Computed values

Task: estimate the ωB97M(2)//PBE0-D3(BJ) result for the gas-phase reaction SiCl2(CH3)2 → SiCl2(CH2)(CH3) + H (remark: not checked against measurements).
Answer: enthalpy of reaction at 298 K 431.7 kJ/mol

Task: estimate the CCSD(T)//PBE0-D3(BJ) result for the gas-phase reaction TaCl4(O2CH) → TaHCl4 + CO2 (remark: not checked against measurements).
Answer: enthalpy of reaction at 298 K 125.6 kJ/mol